DFT results

When Ag2Sn2Si3GeTe8 (C2/m) is calculated with r2SCAN, the average bond length from Ge to its 6 closest atoms is 2.911 Å and the average bond length from Si to its 6 closest atoms is 2.905 Å.